First-principles data

stishovite (SiO2) by rVV10 (remark: doubtful: it includes the strain energy of another functional's geometry) → formation energy -2.73 eV/atom [experimental value: formation enthalpy = -874.4 kJ/mol (stishovite, 298 K)]